Task: estimate the PET-OMat-S (machine-learned potential) result for Cd3HgSSe2Te (Cm).
Answer: compression modulus 43 GPa

Task: estimate the r²SCAN result for VIr7 (Fm-3m).
Answer: cell length a 7.655 Å, mass density 20.68 g/cm³ and mean nearest-neighbour distance 2.706 Å

Q: What does HSEsol give for AlZnSc$_{2}$ (Fm$\bar{3}$m)?
A: The average volume per atom is 18.6 Å³/atom.

Q: What does r²SCAN give for Zn$_{2}$Cd$_{3}$MgSe$_{6}$ (P1)?
A: The average distance d$_{avg}$ from Cd to the 4 nearest atoms is 2.649 Å.